B3LYP-D4/C-PCM with no outer waters predicts that [MoOF5]2- (solvent: water) (doublet state, octahedral geometry) has a zero-point vibrational energy of 31.2 kJ/mol and a coordination number of Mo of 6. B3LYP-D4/C-PCM with no outer waters predicts that the neutral complex [CrO2F2] in water (singlet tetrahedral complex) has a zero-point vibrational energy of 30.6 kJ/mol and a coordination number of Cr of 4. B3LYP-D4/C-PCM with no outer waters gives [AgI3]2- (solvent: water) (trigonal planar, singlet) a zero-point vibrational energy of 2.5 kJ/mol, a harmonic Ag–ligand symmetric stretching frequency of 92 cm⁻¹ and a coordination number of Ag of 3. B3LYP-D4/C-PCM with no outer waters predicts that [NbF7]2- (solvent: water) (capped trigonal prismatic, singlet) has a zero-point vibrational energy of 36.7 kJ/mol, a harmonic Nb–ligand symmetric stretching frequency of 596 cm⁻¹ and a coordination number of Nb of 7. B3LYP-D4/C-PCM with no outer waters gives [GeCl6]2- (solvent: water) (octahedral coordination, spin singlet) a zero-point vibrational energy of 17.5 kJ/mol, a harmonic Ge–ligand symmetric stretching frequency of 287 cm⁻¹ and a coordination number of Ge of 6. B3LYP-D4/C-PCM with no outer waters predicts that [TeF6]2- (solvent: water) (octahedral coordination, spin singlet) has a zero-point vibrational energy of 18.5 kJ/mol, a harmonic Te–ligand symmetric stretching frequency of 475 cm⁻¹ and a coordination number of Te of 6. B3LYP-D4/C-PCM with no outer waters predicts that [MoO3(C6H5O)]⁻ in aqueous solution (tetrahedral, singlet, ligand bound by 1 phenolic O; ligand, in any protonation state: phenolate) has a zero-point vibrational energy of 269.8 kJ/mol and a coordination number of Mo of 4. B3LYP-D4/C-PCM with no outer waters predicts that [TeOF6]2- (solvent: water) (pentagonal-bipyramidal geometry, singlet state) has a zero-point vibrational energy of 38.1 kJ/mol and a coordination number of Te of 7. B3LYP-D4/C-PCM with no outer waters gives aqueous [VO3Cl]²⁻ (tetrahedral, singlet) a zero-point vibrational energy of 25.7 kJ/mol and a coordination number of V of 4. B3LYP-D4/C-PCM with no outer waters gives [MoO2F4]2- (solvent: water) (octahedral coordination, spin singlet) a zero-point vibrational energy of 34.8 kJ/mol and a coordination number of Mo of 6. B3LYP-D4/C-PCM with no outer waters gives [TiF6]2- (solvent: water) (octahedral coordination, spin singlet) a zero-point vibrational energy of 29.7 kJ/mol, a harmonic Ti–ligand symmetric stretching frequency of 573 cm⁻¹ and a coordination number of Ti of 6. B3LYP-D4/C-PCM with no outer waters gives C2H2N3⁻(aq) (singlet; ligand, in any protonation state: 1,2,4-triazole) a zero-point vibrational energy of 122.0 kJ/mol. B3LYP-D4/C-PCM with no outer waters gives AlF6³⁻ (aq) (octahedral coordination, spin singlet) a zero-point vibrational energy of 30.6 kJ/mol, a harmonic Al–ligand symmetric stretching frequency of 472 cm⁻¹ and a coordination number of Al of 6. B3LYP-D4/C-PCM with no outer waters predicts that C3H4O3²⁻(aq) (singlet; ligand, in any protonation state: L-lactate) has a zero-point vibrational energy of 180.1 kJ/mol. B3LYP-D4/C-PCM with no outer waters predicts that [CeF6]2- (solvent: water) (octahedral coordination, spin singlet) has a zero-point vibrational energy of 19.4 kJ/mol, a harmonic Ce–ligand symmetric stretching frequency of 475 cm⁻¹ and a coordination number of Ce of 6. B3LYP-D4/C-PCM with no outer waters predicts that [SnCl4]2- (solvent: water) (distorted seesaw, singlet) has a zero-point vibrational energy of 6.2 kJ/mol and a coordination number of Sn of 4. B3LYP-D4/C-PCM with no outer waters predicts that [MoO3(C3H4O3)]2- (solvent: water) (distorted trigonal bipyramidal, singlet, ligand bound by 1 alcohol O and 1 carboxyl O; ligand, in any protonation state: L-lactate) has a zero-point vibrational energy of 212.3 kJ/mol and a coordination number of Mo of 5. B3LYP-D4/C-PCM with no outer waters predicts that aqueous [WCl6]⁻ (octahedral, doublet) (remark: a structure keeps a stray imaginary mode) has a zero-point vibrational energy of 17.9 kJ/mol, a harmonic W–ligand symmetric stretching frequency of 364 cm⁻¹ and a coordination number of W of 6. B3LYP-D4/C-PCM with no outer waters gives [SnF3]⁻ in aqueous solution (TPY-3 geometry, singlet spin state) a zero-point vibrational energy of 10.3 kJ/mol, a harmonic Sn–ligand symmetric stretching frequency of 434 cm⁻¹ and a coordination number of Sn of 3. B3LYP-D4/C-PCM with no outer waters predicts that [TiOF4]2- (solvent: water) (dist. sq. pyramidal, mult. = 1) has a zero-point vibrational energy of 26.4 kJ/mol and a coordination number of Ti of 5. B3LYP-D4/C-PCM with no outer waters predicts that aqueous [RuO4] (tetrahedral, singlet) has a zero-point vibrational energy of 33.1 kJ/mol, a harmonic Ru–ligand symmetric stretching frequency of 969 cm⁻¹ and a coordination number of Ru of 4. B3LYP-D4/C-PCM with no outer waters predicts that [CdF4]2- (solvent: water) (singlet tetrahedral complex) has a zero-point vibrational energy of 10.7 kJ/mol, a harmonic Cd–ligand symmetric stretching frequency of 386 cm⁻¹ and a coordination number of Cd of 4. B3LYP-D4/C-PCM with no outer waters predicts that [FeF4]2- (solvent: water) (distorted tetrahedral, quintet) has a zero-point vibrational energy of 13.6 kJ/mol, a harmonic Fe–ligand symmetric stretching frequency of 420 cm⁻¹ and a coordination number of Fe of 4. B3LYP-D4/C-PCM with no outer waters gives aqueous C6H4O7⁴⁻ (singlet; ligand, in any protonation state: citrate) a zero-point vibrational energy of 267.3 kJ/mol.